compound, space group, system, functional, result
HfMn intermetallic, "Pm-3m, no. 221", -, PBEsol+DMFT at 600 K with a fixed double counting, magnetic-ion share of the DMFT DOS at the gap edge where that share is smaller (0 if gapless or if a wide band sets the gap) 0.00 %; mean long-time local moment on manganese in dynamical mean-field theory 1.16 Bohr magnetons
Y2Sc2ZrP3 (yttrium scandium zirconium phosphide), "I-4m2, no. 119", -, r2SCAN+rVV10, crystallographic density D_x 4.47 g/cm^3; formation energy ΔE_cp relative to the most competing phases 158 meV/atom; cohesion energy 5.46 eV per atom; electronic density of states at the Fermi level N(E_F) 0.76 per eV per atom
Nd2CuRuO6 (neodymium copper ruthenium oxide), "P21/c, no. 14", -, DFT (r2SCAN), volume 12.2 Å³ per atom
Fe9Si (iron silicide), "P4/mmm, no. 123", (110) slab, DFT (r2SCAN), γ_surf 2.27 J/m²